Calculated properties

Crystal  Space group  Method  Total magnetic moment per atom [μB/atom]
L12 LuAl3  Pm-3m  DFT-r2SCAN  0.0
Cu₂ZnTiS₄  I4̄, no. 82  r2SCANh  0.0
MnPtO₄  P2/m, no. 10  DFT-r2SCAN  0.0
NiIr₅Cu₄  P4/n, no. 85  DFT-PBE  0.0
KB₃CN₂  Amm2, no. 38  DFT-r2SCAN  0.0
mercury selenide  Cmcm, no. 63  r2SCAN+D4  0.0
KSnSb  P6₃mc, no. 186  DFT-r2SCAN  0.0
mercurous tungstate  Pc, no. 7  r2SCAN+U  0.0